| crystal | symmetry | functional | remark | bulk modulus [GPa] |
|---|---|---|---|---|
| B2 ScCu | - | PBE | - | 88 |
| TiSiO₄ | No. 3 | rigid-ion Morse (force field) | - | 18 |
| C₃Si | No. 115 | SevenNet-0 (machine-learned potential) | doubtful: it relaxed to a cell whose proportions differ from the given one's by over 8% | 295 |
| Ta₃SiC₄ | No. 215 | PET-OMat-S (machine-learned potential) | - | 199 |
| KSc2AgS4 | P2/m | PET-MAD-S 1.6 (machine-learned potential) | - | 57 |
| PtCo₂NiSi₈ | No. 160 | PET-OMat-S (machine-learned potential) | - | 146 |
| Al₅P₃As₂ | No. 160 | PET-OMat-S (machine-learned potential) | - | 75 |
| VSi₄C₅ | No. 44 | MACE-MPA-0 (machine-learned potential) | - | 194 |
| Na₄GeO₃ | No. 9 | MACE-MPA-0 (machine-learned potential) | - | 40 |
| Ga₂AlN₂Sb | No. 156 | MACE-MPA-0 (machine-learned potential) | - | 62 |
| NbNiAl₂ | No. 119 | PBEsol | - | 152 |
| SiGe | I-4m2 | PBEsol | - | 81 |